We ran PET-MAD-S 1.6 (machine-learned potential) on the neutral point defect Pt_{Pd} (11-fold site) in Pt2Pd7 (P-62m) (27-atom cell, Pd-rich growth conditions) and found that its defect formation energy is -0.34 eV.

When the point defect Co_{Fe} in YFeC (P42/mmc) (1 out of 8) is calculated with r2SCAN (remark: doubtful), the lattice parameter a is 3.672 angstrom, the c-axis length is 6.975 angstrom, the average distance from the dopant site to its 2 nearest neighbors is 1.808 angstrom and the volume change per atom is -0.298 %.